First-principles data

Task: estimate the r²SCAN result for In$_{2}$TeSe [R3m].
Answer: optical dielectric constant calculated with r2SCAN 8.19

Q: What does r²SCAN give for the hafnium cobalt germanide HfCoGe [P$\bar{6}$2m]?
A: The maximum local moment m$_{max}$ is 1.28 μB, the net magnetization is 0.00 T, the Fermi-level spin polarization magnitude is 0.00 % and the energetic preference for ferromagnetism over the lowest-lying alternative ordering is -67 meV per magnetic atom.

Q: What does G0W0 with the Bethe-Salpeter equation (from r2SCAN) give for magnesium orthotellurate [R$\bar{3}$] (remark: estimated for the indirect exciton, with the direct one at 5.72 eV)?
A: The computed optical energy gap from BSE on top of G0W0 is 5.47 eV.

Q: What does HSE06 give for CaV2O6 [C2/m]?
A: The formation energy is -2.69 eV/atom.
When it is measured, the formation enthalpy is -2329.3 kJ/mol, or -2.6824 eV/atom (single crystal, 298 K).

Task: estimate the HSE06, on the structure from r2SCAN+rVV10, of the electrons alone, at long wavelengths result for gittinsite (CaZrSi$_{2}$O$_{7}$).
Answer: index of refraction calculated with HSE06 1.747 and HSE06 birefringence 0.042
When CaZrSi2O7 (C2) is measured, the refractive index is 1.736 (gittinsite, at 589 nm).

Task: estimate the DD-RSH-CAM with spin-orbit coupling result for the magnesium cadmium zinc telluride Mg$_{2}$CdZn$_{2}$Te$_{5}$ [C2].
Answer: computed bandgap difference (lowest direct − fundamental, DD-RSH-CAM) 0.00 eV

Task: estimate the HSE06 result for ZnGa4As4S [R3m].
Answer: N$_{v}$*K* (electrons, HSE06) 0.9, smallest principal electron effective mass (HSE06) 0.08 mₑ, HSE06 conduction-band effective mass in the heavy-mass direction 0.09 mₑ, min[E$_{CB2}$(k) − E$_{CB1}$(k)] for k near the CBM (HSE06) 0.24 eV, assured n-type complexity factor calculated with the HSE06 hybrid functional 0.9 and assured electron density-of-states effective mass (HSE06) 0.08 mₑ

Q: What does r2SCAN+rVV10 give for Zn$_{2}$GeSe$_{4}$ (1 0 1) [I$\bar{4}$2m]?
A: The valence band maximum below the vacuum level is 6.03 eV.

Task: estimate the r2SCAN+rVV10 result for two-layer pseudowollastonite (calcium metasilicate).
Answer: total magnetic moment per atom 0.00 Bohr magnetons per atom

Q: What does r²SCAN give for the lithium zinc fluoride Li$_{2}$ZnF$_{4}$ [C2/m]?
A: The total magnetic moment per atom is 0.00 Bohr magnetons per atom.

Task: estimate the HSE06 result for MgCd7O8 [P3m1].
Answer: BTE-calculated κ$_{latt}$ in the direction of easiest heat flow at 300 K (DFT-HSE06) 11.71 W m-1 K-1

Task: estimate the r²SCAN result for ZrGe$_{2}$O$_{6}$ [P$\bar{3}$1m].
Answer: B$_{0}$ 233 GPa

Task: estimate the r2SCAN+rVV10, for the best-conducting or the mean polarisation result for intermetallic La$_{3}$Y$_{2}$Bi$_{3}$ [P6$_{3}$/mcm] (remark: above a zero of ε1 at 0.93 eV that is too damped to count).
Answer: lowest plasmon resonance energy (max-conductivity or avg. polarization) 13.03 eV

Q: What does r²SCAN give for the yttrium niobium oxide Y$_{3}$NbO$_{7}$ [C222$_{1}$]?
A: The modulus of rigidity is 83 GPa and the Young's modulus E is 209 GPa.
In experiments on Y3NbO7 (Fm-3m), the Young's modulus is 236 GPa.

Q: What does r²SCAN give for the strontium copper arsenide SrCu$_{3}$As$_{2}$ [C2/m]?
A: The plasma energy ħω_p (r2SCAN) is 3.23 eV, the ρ(300 K) for 8 nm × 8 nm wire from r2SCAN is 37.4 uOhm cm, the phonon-limited resistivity at 77 K from the Ziman formula (r2SCAN) is 9.28 uOhm cm, the electron transport lifetime τ$_{tr}$ at 300 K (Drude model, r2SCAN) is 10.2 fs, the phonon-limited temperature coefficient of resistivity α (r2SCAN, 300 K) is 0.347 % per K and the maximum-to-minimum directional resistivity ratio from the r²SCAN functional is 4.00.

Q: What does Boltzmann equation in r2SCAN give for the strontium calcium cobalt nitride SrCaCoN$_{2}$ [C2/m] (remark: without scattering by spins)?
A: The κ$_{L}$ anisotropy (max/min) at 300 K from the r²SCAN phonon BTE is 1.30, the smallest principal value of the lattice thermal conductivity tensor at 300 K from the Boltzmann transport equation with r²SCAN is 3.98 W m-1 K-1 and the direction-averaged lattice contribution to the thermal conductivity at 300 K from Boltzmann transport theory at the r2SCAN level is 4.53 W m-1 K-1.

Task: estimate the r²SCAN result for intermetallic Sr$_{2}$PdPt$_{2}$ [Immm].
Answer: volume per atom 23.2 Å3/atom

Task: estimate the phonons at Γ and the response to a field (r2SCAN) result for Zn$_{2}$PI [I$\bar{4}$2d].
Answer: relative permittivity ε$_{r}$ (static, AMSET input) 12.4 and effective polar optical phonon energy 16 meV

Task: estimate the HSE06 result for BeGeAs2 [I-42d].
Answer: a-axis lattice thermal conductivity at 300 K (BTE, HSE06) 50.96 W m-1 K-1, lattice thermal conductivity κ$_{b}$ at 300 K from HSE06 BTE calculations 50.96 W m-1 K-1, lattice thermal conductivity along the c axis at 300 K (BTE, HSE06) 49.87 W m-1 K-1, Λ at κ$_{cum}$/κ$_{L}$ = 0.5 (HSE06 phonon BTE, 300 K) 508.4 nm, average lattice thermal conductivity without isotope scattering at 300 K from the Boltzmann transport equation using HSE06 53.49 W m-1 K-1 and relative contribution of four-phonon processes to the scattering of heat-carrying modes at 300 K, from the Boltzmann transport equation with HSE06 5.9 %

Q: What does r²SCAN give for Na2BaSi2O6 [P21]?
A: The formation energy is -2.86 eV/atom.

Q: What does G0W0 from r2SCAN give for potassium nitrate phase IV?
A: The computed G0W0 direct quasiparticle gap is 7.62 eV.

Task: estimate the r2SCAN+rVV10 result for intermetallic InSnBi [Pnma].
Answer: bandwidth of hyperbolic dispersion 0.00 eV, CIELAB chroma 0.0, L* 92, a* (redness/greenness) 0.00, b* 0.0 and minimum principal-axis plasma energy ħω_p,min 5.59 eV

Q: What does strained cells' levels (r2SCAN, without spin-orbit coupling) give for lanthanum(III) molybdate [C2/c]?
A: The conduction-band deformation potential is 0.9 eV.

Q: What does r2SCAN+rVV10 give for the (11-20) surface of In3AsSe3 [R3m]?
A: The surface formation energy is 0.28 J/m^2.